Ca3In2Ga2 (space group C2/m, no. 12) by r2SCAN -> interband ε2 (0.5 eV) 24, interband ε2 (0.75 eV) 23, interband ε2 (1 eV) 25, interband ε2 (1.25 eV) 21, interband ε2 (1.5 eV) 22, interband ε2 (2 eV) 20
Sr2IrPdGa4 (space group Amm2) by r2SCAN -> interband ε2 (0.5 eV) 51, interband ε2 (0.75 eV) 42, interband ε2 (1 eV) 31, interband ε2 (1.25 eV) 27, interband ε2 (1.5 eV) 22, interband ε2 (2 eV) 11
ScMg2CBi (space group P4/mmm, no. 123) by r2SCAN -> interband ε2 (3 eV) 14, interband ε2 (5 eV) 9.0
MoFe5 (space group F-43m, no. 216) by r2SCAN -> interband ε2 (0.5 eV) 76, interband ε2 (0.75 eV) 61, interband ε2 (1 eV) 38, interband ε2 (1.25 eV) 28, interband ε2 (1.5 eV) 37, interband ε2 (2 eV) 30
TiIrGe (space group Pnma) by r2SCAN -> interband ε2 (3 eV) 17, interband ε2 (5 eV) 12
ThCr2Si2-type KNi2Se2 by r2SCAN -> interband ε2 (0.5 eV) 8.0, interband ε2 (0.75 eV) 11, interband ε2 (1 eV) 6.8, interband ε2 (1.25 eV) 4.0, interband ε2 (1.5 eV) 6.2, interband ε2 (2 eV) 5.4
Ti3Ni (space group Cmcm) by r2SCAN -> interband ε2 (3 eV) 20, interband ε2 (5 eV) 8.4
ScNi3 (space group P63/mmc, no. 194) by r2SCAN -> interband ε2 (0.5 eV) 38, interband ε2 (0.75 eV) 40, interband ε2 (1 eV) 33, interband ε2 (1.25 eV) 39, interband ε2 (1.5 eV) 39, interband ε2 (2 eV) 30
fcc In by r2SCAN -> interband ε2 (0.5 eV) 43, interband ε2 (0.75 eV) 24, interband ε2 (1 eV) 20, interband ε2 (1.25 eV) 24, interband ε2 (1.5 eV) 45, interband ε2 (2 eV) 14
SrPt3Ag2 (space group P6/mmm, no. 191) by r2SCAN -> interband ε2 (0.5 eV) 19, interband ε2 (0.75 eV) 17, interband ε2 (1 eV) 22, interband ε2 (1.25 eV) 33, interband ε2 (1.5 eV) 28, interband ε2 (2 eV) 25
Zn (space group R-3m, no. 166) by r2SCAN -> interband ε2 (3 eV) 13, interband ε2 (5 eV) 2.0
Y2Pt2Al (space group C2/c, no. 15) by r2SCAN -> interband ε2 (0.5 eV) 67, interband ε2 (0.75 eV) 50, interband ε2 (1 eV) 38, interband ε2 (1.25 eV) 28, interband ε2 (1.5 eV) 22, interband ε2 (2 eV) 15
LiCa2Al (space group Fm-3m, no. 225) by r2SCAN -> interband ε2 (3 eV) 7.7, interband ε2 (5 eV) 2.3
Nb4ZnInC2 (space group P-6m2) by r2SCAN -> interband ε2 (3 eV) 18, interband ε2 (5 eV) 11
B13C2 (space group R-3m, no. 166) by r2SCAN -> interband ε2 (3 eV) 0.12, interband ε2 (5 eV) 4.6
Y3Ni2Zn9 (space group Immm) by r2SCAN -> interband ε2 (0.5 eV) 100, interband ε2 (0.75 eV) 58, interband ε2 (1 eV) 49, interband ε2 (1.25 eV) 32, interband ε2 (1.5 eV) 22, interband ε2 (2 eV) 14
Sc3Rh2Ga4 (space group C2/m, no. 12) by r2SCAN -> interband ε2 (0.5 eV) 50, interband ε2 (0.75 eV) 28, interband ε2 (1 eV) 20, interband ε2 (1.25 eV) 27, interband ε2 (1.5 eV) 26, interband ε2 (2 eV) 19
TaV2B (space group Cmcm, no. 63) by r2SCAN -> interband ε2 (3 eV) 19, interband ε2 (5 eV) 13
Zr2WMn3 (space group R-3m, no. 166) by r2SCAN -> interband ε2 (0.5 eV) 47, interband ε2 (0.75 eV) 38, interband ε2 (1 eV) 31, interband ε2 (1.25 eV) 32, interband ε2 (1.5 eV) 37, interband ε2 (2 eV) 28
Ti3SnB (space group Pm-3m, no. 221) by r2SCAN -> interband ε2 (3 eV) 16, interband ε2 (5 eV) 13
Ca5MgAu6 (space group Immm, no. 71) by r2SCAN -> interband ε2 (3 eV) 5.4, interband ε2 (5 eV) 4.4
SrScAs (space group I4/mmm, no. 139) by r2SCAN+rVV10 -> interband ε2 (3 eV) 11, interband ε2 (5 eV) 8.8
HfTiW4 (space group F-43m, no. 216) by r2SCAN -> interband ε2 (3 eV) 18, interband ε2 (5 eV) 11
Sc4CoNi2Rh (space group R-3m, no. 166) by r2SCAN -> interband ε2 (3 eV) 10, interband ε2 (5 eV) 10
Ag2ZnGa (space group Imm2, no. 44) by r2SCAN -> interband ε2 (3 eV) 8.8, interband ε2 (5 eV) 3.5
Sr3Rh3P (space group C2/m, no. 12) by r2SCAN -> interband ε2 (0.5 eV) 39, interband ε2 (0.75 eV) 22, interband ε2 (1 eV) 19, interband ε2 (1.25 eV) 15, interband ε2 (1.5 eV) 14, interband ε2 (2 eV) 15
tetragonal Nb5Ge3 by r2SCAN -> interband ε2 (0.5 eV) 79, interband ε2 (0.75 eV) 46, interband ε2 (1 eV) 32, interband ε2 (1.25 eV) 30, interband ε2 (1.5 eV) 24, interband ε2 (2 eV) 20
Zr8O3N2 (space group C2/m, no. 12) by r2SCAN -> interband ε2 (0.5 eV) 52, interband ε2 (0.75 eV) 38, interband ε2 (1 eV) 27, interband ε2 (1.25 eV) 22, interband ε2 (1.5 eV) 19, interband ε2 (2 eV) 17
La2Pt3AgGe4 (space group P-4m2, no. 115) by r2SCAN -> interband ε2 (0.5 eV) 48, interband ε2 (0.75 eV) 35, interband ε2 (1 eV) 25, interband ε2 (1.25 eV) 20, interband ε2 (1.5 eV) 17, interband ε2 (2 eV) 12
Sc3Pd2Si3 (space group Cmcm, no. 63) by r2SCAN -> interband ε2 (0.5 eV) 56, interband ε2 (0.75 eV) 37, interband ε2 (1 eV) 28, interband ε2 (1.25 eV) 21, interband ε2 (1.5 eV) 20, interband ε2 (2 eV) 17
MgAuZn2 (space group I-4m2, no. 119) by r2SCAN -> interband ε2 (3 eV) 7.0, interband ε2 (5 eV) 2.5
TiNi9Zn2 (space group P4/mmm, no. 123) by r2SCAN -> interband ε2 (0.5 eV) 64, interband ε2 (0.75 eV) 57, interband ε2 (1 eV) 50, interband ε2 (1.25 eV) 48, interband ε2 (1.5 eV) 59, interband ε2 (2 eV) 25